Calculated properties

| Formula | Case | Method | Remark | Result |
|---|---|---|---|---|
| β-Si3N4(0001) with 6.0 NH2 and 6.0 NH per nm² | surface N atom (bonded to 2 Si, and to Hf of the adsorbate; 1.5 Å below the adsorbate-free surface's top heavy atom) beside the adsorbed product of the step N-HfCl3* + NH3 → N-HfCl2(NH2)* + HCl (earlier: HfCl4 binds at N-H and loses Cl as HCl), coverage 0.67 per nm² | PBEsol ΔSCF on r2SCAN+rVV10 geometries | its lab check passed, but had no case like this; the product may have lower forms | core-level N 1s binding energy (from the vacuum level of the adsorbate-free surface, calibrated to one measured line) 399.97 eV; core-level N 1s binding-energy shift (relative to the substrate's own line) -0.58 eV |
| α-cristobalite SiO2(101) surface with 4.9 single silanol groups per nm² | N atom (in C10H29N4Ta; bonded to 2 C and Ta) of reacted Ta(NtBu)(NMe2)3 (turned into C10H29N4Ta (with H2 from the slab, on O)), coverage 0.61 per nm² | HSE06 ΔSCF on r2SCAN+rVV10 geometries | its lab check passed, but had no case like this; other products may be lower | core-level N 1s binding energy (from the vacuum level of the adsorbate-free surface, calibrated to one measured line) 404.04 eV |